{"compound": "MgAl2O4 spinel", "space_group": "Fd-3m", "system": "erbium-for-magnesium substitution (Er_Mg), optimal growth conditions for doping, Er at -1.71 eV and Mg at -0.73 eV on a chemical-potential scale where the pure elements are 0", "method": "r2SCAN with HSE06 band edges + a polaron self-interaction correction", "remark": "the guest's 4f shell is frozen; not checked against measurements", "formation energy (charge 0, Fermi level at VBM) [eV]": 3.76}
{"compound": "rutile TiO2", "space_group": "P42/mnm", "system": "calcium-for-titanium substitution (Ca_Ti), using elemental reference phases for the atomic chemical potentials", "method": "HSE06", "remark": "a hybrid suits this metal reservoir poorly; not checked against measurements", "formation energy (charge 0, Fermi level at VBM) [eV]": 5.51}